{"formula": "cubic ordered AlSb0.75As0.25", "sg": "No. 215", "case": "H_{As}, an ordered alloy", "xc": "DD-RSH-CAM", "shortest H–Al bond length, q = -2 [angstrom]": 1.64, "displacement of H from the lattice site in charge state -2 [angstrom]": 1.22}